Simulation summary

Crystal  System  Functional  Remark  ⁶⁹Ga isotropic hyperfine coupling [MHz]  Axial hyperfine coupling constant b of ⁶⁹Ga (with A∥ = a + 2b) [MHz]
GaN  Zn_Ga–In_Ga center, charge 0, spin 1/2, about Cs symmetry, nucleus: Ga with 4 N at 1.93 to 1.96 Å, 1.95 Å from the atom with the most spin, mean of 2 alike  DD-PBE0 on HSE06 geometries  the isotropic part lacks core polarization  -72.9  2.12